Simulation summary

At the BEEF-vdW level, a (110)-oriented surface of Fe3Ge in Fm-3m, cubic (d_slab = 8.0 Å) shows a net magnetic moment of 1.61 μB/atom. According to mBEEF, a thin film exposing the (10-10) face of Ca3PtAl3Sn2 (around 12 Å in thickness, indices relative to the ordered structure's axes) has a work function of 3.41 eV. According to mBEEF, a neutral Na vacancy (16-fold site) in Na2AuSn3 in P63/mmc (24-atom cell, from the pure elements) (remark: doubtful: it includes the strain energy of another functional's geometry) has a formation energy of 1.16 eV. At the r2SCAN level, Mg6Y3ScCo4 in Cm, monoclinic shows a volume of 20.9 Å³/atom. At the r2SCAN+rVV10 level, B on the Se site in Ta2Se in P4/nmm, tetragonal (1 out of 8) shows a substitution energy of 1.34 eV. At the LDA level, a neutral Hf vacancy in HfBr2I2 in P2/c (30-atom cell, from the pure elements) (remark: doubtful: it includes the strain energy of another functional's geometry) shows a formation energy of 7.24 eV. At the SCAN+rVV10 level, an ultrathin sheet of Bi2Sb2S3Te3 shows an ionization energy of 5.18 eV. At the r2SCAN+SOC level, a neutral Al antisite on the Pt site in YPtZnAl2 in I4mm, tetragonal (25-atom simulation cell) shows a density of states within about 0.4 eV of the Fermi level of 0.397 states/eV per atom. According to rVV10, Si substituting for Te (3-fold site) in GeBi2Te4 in R-3m (6.25% Si) (remark: doubtful) has a net spin moment of the cell of 0.289 μB and a largest spin moment on one atom of 0.054 μB. According to PBEsol, a neutral vacant Mo site (next to 4 Al, 9 Mo and 1 Ti) in TiMo5Al2 in R-3m, rhombohedral (32-atom simulation cell) has a density of states within about 0.4 eV of the Fermi level of 0.832 states/eV per atom. At the PET-OMAD-S (machine-learned potential) level, HfTe3Se in Ama2 shows a shear modulus (Hill average) of 25.86 GPa, a Young's modulus (Hill average) of 61.08 GPa, a highest zone-centre vibration of the computed cell of 184.8 cm⁻¹, an energy of mixing from HfTe4 and HfSe4 in the P4/mcc structure of -0.124 meV/atom, a Poisson's ratio (Hill average) of 0.181 and a longitudinal speed of sound in a polycrystal of 3.001 km/s. According to r2SCAN, Pd on the Ir site (14-fold site) in Mg2Ir5ZnB2 in P4/mbm, tetragonal (1 out of 20) (remark: doubtful) has a substitution energy of -0.22 eV. At the r2SCAN level, Si on the C site in Ti2GaC MAX phase in P63/mmc, hexagonal (12.5% Si doping) shows a lattice constant a of 3.117 Å, a lattice constant c of 13.38 Å, a mean distance from the doped site to its 6 nearest neighbours of 2.314 Å and a change in volume per atom of 3.480 %. At the HSE06 level, LuPtAl in Pnma (remark: doubtful: it includes the strain energy of another functional's geometry) shows a formation energy of -1.30 eV/atom. At the r2SCAN+D3(BJ) level, HfTaSe3Te in P3m1 shows a density of states within about 0.4 eV of the Fermi level of 0.355 states/eV per atom. According to r2SCAN, MgZr2ScRu2 in I4mm, tetragonal has a calculated band gap of 0.00 eV. According to r2SCAN, a neutral Ti vacancy (15-fold site) in Ti5Pt3 in P63/mcm (32-atom cell) has a mean outward shift of the defect site's first shell of neighbours of -0.011 Å and a largest shift of a host atom of 0.086 Å. According to r2SCAN, the (100) surface of W5Mo4 in C2/m (4.7 Å film) has a density of states within about 0.2 eV of the Fermi level of 1.173 states/eV per atom. At the LDA level, a (001)-oriented surface of W2Mo in Cmcm, orthorhombic (d_slab = 4.5 Å) (remark: doubtful) shows a density of states within about 0.2 eV of the Fermi level of 0.891 states/eV per atom. At the HSE06 level, the (100) surface of In3GaAlSb5 in Imm2 (6.8 Å film) shows a calculated smallest direct gap of 0.871 eV. At the TM level, Ti on the Pt site in CaF2-type PtAl2 (1 out of 8) shows a density of states within about 0.4 eV of the Fermi level of 0.510 states/eV per atom. According to r2SCAN, a neutral Nb vacancy in Ba2AlNbO6 in P4/mmm (40-atom cell) has a net spin moment of the cell of 5 μB and a largest spin moment on one atom of 0.604 μB. At the HSE06 level, a (100)-oriented surface of W3Al8 in C2/m, monoclinic (d_slab = 8.9 Å) shows a density of states within about 0.2 eV of the Fermi level of 0.409 states/eV per atom. At the PET-OMat-S (machine-learned potential) level, a neutral Se vacancy in Ge6S3SeTe2 in Pm (48-atom cell, from the pure elements) shows a formation energy of 2.14 eV.